a dielectric-dependent hybrid + SOC predicts that NaSbO3/NaNbO3 on NdGaO3(001) (remark: this method failed a lab check: barrier for electrons) has a ΔEc (NaNbO3 relative to NaSbO3) of 0.606 eV.

r²SCAN+rVV10 predicts that Ca3SiO(110) covered by MgBr2(0001) has a work of separation (WoS) of 0.149 J/m², a shortest nearest-neighbor distance across the interface of 3.26 Å and an interface dipole of -0.438 eV.